DFT results

Calculations on the manganese titanium oxide Mn3TiO8 (space group Pm, no. 6) with r2SCAN+U yield a mean atomic volume of 10.3 Å3/atom.